First-principles data

Q: What does r2SCAN+rVV10 give for one O2 molecule on free-standing monolayer 1H-MoS2 with one Mo vacancy (in its physisorption well) (remark: the molecule can also react with the sheet)?
A: The maximal single-atom displacement in the host sheet is 0.01 Å and the total m_spin is 2 Bohr magnetons.